Within PET-OMat-S (machine-learned potential), cubic GeNb$_{6}$Sb (space group Pm-3) (m/n superlattice, m = 1, n = 1) is found to have a bulk modulus of 162 GPa.